First-principles data

r2SCAN+rVV10 gives AgSb3 (R-3m) an average QTAIM atomic volume of Ag of 20.8 Å^3 and an average QTAIM atomic volume of Sb of 27.6 Å^3.
r2SCAN+rVV10 predicts that Au1 Ba5 Bi2 O1 (P4/mmm) has an average QTAIM atomic volume of Ba of 30.1 Å^3, an average QTAIM atomic volume of Au of 52.6 Å^3, an average QTAIM atomic volume of Bi of 59.1 Å^3 and an average QTAIM atomic volume of O of 16.8 Å^3.
r2SCAN+rVV10 predicts that Se1 Sn2 Te2 (R-3m) has an average QTAIM atomic volume of Sn of 22.0 Å^3, an average QTAIM atomic volume of Te of 38.5 Å^3 and an average QTAIM atomic volume of Se of 28.0 Å^3.
r²SCAN gives Al5 Cu2 La1 (Immm) an average QTAIM atomic volume of La of 22.7 Å^3, an average QTAIM atomic volume of Cu of 26.0 Å^3 and an average QTAIM atomic volume of Al of 13.1 Å^3.
r²SCAN gives AcTc2O8I (P-3m1) an average QTAIM atomic volume of Ac of 23.0 Å^3, an average QTAIM atomic volume of Tc of 11.5 Å^3, an average QTAIM atomic volume of O of 18.9 Å^3 and an average QTAIM atomic volume of I of 54.1 Å^3.
r²SCAN gives Ag2Au4Al (Cmmm) an average QTAIM atomic volume of Ag of 17.9 Å^3, an average QTAIM atomic volume of Au of 20.0 Å^3 and an average QTAIM atomic volume of Al of 5.9 Å^3.
r²SCAN predicts that Ge5 Ru3 Y2 (Ibam) has an average QTAIM atomic volume of Y of 15.1 Å^3, an average QTAIM atomic volume of Ru of 19.3 Å^3 and an average QTAIM atomic volume of Ge of 17.4 Å^3.
r²SCAN gives Ag3 Al1 In4 La2 (P-4m2) an average QTAIM atomic volume of La of 25.2 Å^3, an average QTAIM atomic volume of Ag of 24.3 Å^3, an average QTAIM atomic volume of In of 25.4 Å^3 and an average QTAIM atomic volume of Al of 17.7 Å^3.
r²SCAN predicts that Al1 Ca2 Zn1 (Fm-3m) has an average QTAIM atomic volume of Ca of 15.3 Å^3, an average QTAIM atomic volume of Zn of 31.5 Å^3 and an average QTAIM atomic volume of Al of 38.8 Å^3.
r²SCAN predicts that ZrMo3 (P4/mmm) has an average QTAIM atomic volume of Zr of 14.2 Å^3 and an average QTAIM atomic volume of Mo of 17.9 Å^3.
r²SCAN predicts that Al8 Ca1 Pd4 (I4/mmm) has an average QTAIM atomic volume of Ca of 13.3 Å^3, an average QTAIM atomic volume of Pd of 25.7 Å^3 and an average QTAIM atomic volume of Al of 11.7 Å^3.
r²SCAN gives Sr4Mg3Ga (P4/mmm) an average QTAIM atomic volume of Sr of 24.4 Å^3, an average QTAIM atomic volume of Mg of 45.7 Å^3 and an average QTAIM atomic volume of Ga of 43.0 Å^3.
r²SCAN gives Ca1 F8 Li2 Pa1 (I-4) an average QTAIM atomic volume of Li of 3.1 Å^3, an average QTAIM atomic volume of Ca of 11.2 Å^3, an average QTAIM atomic volume of Pa of 16.0 Å^3 and an average QTAIM atomic volume of F of 14.7 Å^3.
r2SCAN+rVV10 gives Li1 Rb1 S3 U1 (Cmcm) an average QTAIM atomic volume of Rb of 27.7 Å^3, an average QTAIM atomic volume of Li of 3.3 Å^3, an average QTAIM atomic volume of U of 19.9 Å^3 and an average QTAIM atomic volume of S of 33.6 Å^3.
r²SCAN gives Sc2AgAl2 (P4/mbm) an average QTAIM atomic volume of Sc of 13.0 Å^3, an average QTAIM atomic volume of Ag of 30.7 Å^3 and an average QTAIM atomic volume of Al of 20.7 Å^3.
r²SCAN predicts that Mg8RuPt2 (Immm) has an average QTAIM atomic volume of Mg of 6.7 Å^3, an average QTAIM atomic volume of Ru of 51.9 Å^3 and an average QTAIM atomic volume of Pt of 45.3 Å^3.